Calculated properties

LaTiSbO<sub>6</sub> (P312, no. 149); r2SCAN; frequency of the highest optical mode at q = 0 neglecting LO–TO splitting 680 cm-1; Raman scattering efficiency of the strongest peak in the 700–1400 cm⁻¹ range 0.0 10⁻⁹ per cm and steradian; Raman efficiency summed over all non-longitudinal modes between 700 and 1400 cm⁻¹ 0.0 10⁻⁹ per cm and steradian
CaHgCl<sub>4</sub> (P-1, no. 2); r2SCAN+rVV10; frequency of the highest optical mode at q = 0 neglecting LO–TO splitting 285 cm-1; position of the strongest Raman peak between 120 and 400 cm⁻¹ 239 cm-1; Raman scattering efficiency of the strongest peak in the 120–400 cm⁻¹ range 471.1 10⁻⁹ per cm and steradian; Raman efficiency summed over all non-longitudinal modes between 120 and 400 cm⁻¹ 681.6 10⁻⁹ per cm and steradian; integrated intensity of the strongest Raman peak between 120 and 400 cm⁻¹ relative to the total above 50 cm⁻¹ (LO modes excluded) 51 %
CsRb(N<sub>3</sub>)<sub>2</sub> (R-3m, no. 166); r2SCAN; frequency of the highest optical mode at q = 0 neglecting LO–TO splitting 2201 cm-1; position of the strongest Raman peak between 120 and 400 cm⁻¹ 127 cm-1; Raman scattering efficiency of the strongest peak in the 120–400 cm⁻¹ range 0.5 10⁻⁹ per cm and steradian; Raman efficiency summed over all non-longitudinal modes between 120 and 400 cm⁻¹ 0.5 10⁻⁹ per cm and steradian; Raman area ratio A<sub>peak</sub>/A<sub>total</sub> (strongest peak within 120–400 cm⁻¹ over full spectrum) 0.0 %
CaPt5 (P6/mmm); r2SCAN; frequency of the highest optical mode at q = 0 neglecting LO–TO splitting 230 cm-1; frequency of the lowest-lying optical mode 52 cm-1; ν(Ca) for oscillation in unison with its own images 139 cm-1
CaCu<sub>2</sub>Si<sub>2</sub> (I4/mmm, no. 139); r2SCAN; frequency of the highest optical mode at q = 0 neglecting LO–TO splitting 404 cm-1; frequency of the lowest-lying optical mode 107 cm-1; root mean square phonon frequency ω<sub>rms</sub> 228 cm-1
V<sub>3</sub>MoH<sub>4</sub> (C2/m, no. 12); r2SCAN; frequency of the highest optical mode at q = 0 neglecting LO–TO splitting 1584 cm-1; frequency of the lowest-lying optical mode 137 cm-1; ν(H) for oscillation in unison with its own images 1380 cm-1
potassium trichlorostannate (KSnCl<sub>3</sub>) (Pnma, no. 62); r2SCAN+rVV10; frequency of the highest optical mode at q = 0 neglecting LO–TO splitting 294 cm-1
YTi2O5F (Cm); r2SCAN; frequency of the highest optical mode at q = 0 neglecting LO–TO splitting 771 cm-1; position of the strongest Raman peak between 120 and 400 cm⁻¹ 169 cm-1; Raman scattering efficiency of the strongest peak in the 120–400 cm⁻¹ range 944.3 10⁻⁹ per cm and steradian; Raman efficiency summed over all non-longitudinal modes between 120 and 400 cm⁻¹ 1615.9 10⁻⁹ per cm and steradian; Raman area ratio A<sub>peak</sub>/A<sub>total</sub> (strongest peak within 120–400 cm⁻¹ over full spectrum) 40 %
LiBeI<sub>3</sub> (C2/m, no. 12); r2SCAN+rVV10; frequency of the highest optical mode at q = 0 neglecting LO–TO splitting 458 cm-1
LiTiAs (Pnma, no. 62); r2SCAN; frequency of the highest optical mode at q = 0 neglecting LO–TO splitting 485 cm-1; frequency of the lowest-lying optical mode 115 cm-1; root mean square phonon frequency ω<sub>rms</sub> 301 cm-1
Y<sub>2</sub>Br<sub>3</sub>Cl<sub>3</sub> (R3, no. 146); r2SCAN+rVV10; frequency of the highest optical mode at q = 0 neglecting LO–TO splitting 264 cm-1; position of the strongest Raman peak between 120 and 400 cm⁻¹ 192 cm-1; Raman scattering efficiency of the strongest peak in the 120–400 cm⁻¹ range 131.2 10⁻⁹ per cm and steradian; Raman efficiency summed over all non-longitudinal modes between 120 and 400 cm⁻¹ 186.9 10⁻⁹ per cm and steradian; Raman area ratio A<sub>peak</sub>/A<sub>total</sub> (strongest peak within 120–400 cm⁻¹ over full spectrum) 36 %
thorium hexaboride (ThB<sub>6</sub>) (Pm-3m, no. 221); r2SCAN; frequency of the highest optical mode at q = 0 neglecting LO–TO splitting 1328 cm-1; frequency of the lowest-lying optical mode 181 cm-1; root mean square phonon frequency ω<sub>rms</sub> 678 cm-1